With r2SCAN ΔSCF, we obtain for a Zn atom (neighbours O at 2.02, 2.02 and 2.08 Å; H at 1.58 Å; nearest metal Ga at 2.84 Å; 1.58 Å from the defect) at interstitial H (charge -1; as H on metal; nearest metals Zn at 1.6 Å, Zn at 1.8 Å, Ga at 3.1 Å, Ga at 3.2 Å and Zn at 3.3 Å) in a-Ga-Zn-O (cation ratio Ga:Zn = 1:1) (remark: not checked against measurements; a learned potential made the glass; usually not the lowest form at this charge; without the cell's charged background, about 0.2 eV higher per unit of positive charge) a Zn 2p chemical shift in binding energy, referenced to the average of all Zn sites in the defect-free film of 0.54 eV. With HSE06 ΔSCF on r2SCAN geometries, we obtain for a Zn atom (with a share of the trapped electrons; neighbours O at 1.98, 2.04 and 2.23 Å; nearest metal Zn at 2.34 Å; 4.12 Å from the defect) at interstitial H (charge -1; as a hydroxyl; nearest metals Zn at 2.2 Å, Zn at 2.4 Å, Zn at 2.4 Å, Zn at 2.4 Å and Zn at 2.7 Å) in a-Ga-Zn-O (cation ratio Ga:Zn = 1:2) (remark: not checked against measurements; a learned potential made the glass; metals trap two of the electrons, and in HSE06 such forms are almost never as stable as charge +1; includes a lasting rearrangement of the glass; without the cell's charged background, about 0.2 eV higher per unit of positive charge) a Zn 2p chemical shift in binding energy, referenced to the average of all Zn sites in the defect-free film of -0.60 eV. With HSE06 ΔSCF on r2SCAN geometries, we obtain for a Zn atom (with a share of the trapped electrons; neighbours O at 1.94, 1.97 and 2.00 Å; nearest metal Ga at 2.51 Å; 1.54 Å from the defect) at an O vacancy (charge 0; the missing O was bonded to 2 In and 1 Ga; nearest metals Zn at 1.5 Å, Ga at 1.8 Å, In at 2.2 Å, In at 2.4 Å and In at 3.7 Å) in amorphous 1:2:1 indium-gallium-zinc oxide (remark: not checked against measurements; a learned potential made the glass) a Zn 2p chemical shift in binding energy, referenced to the average of all Zn sites in the defect-free film of 0.26 eV.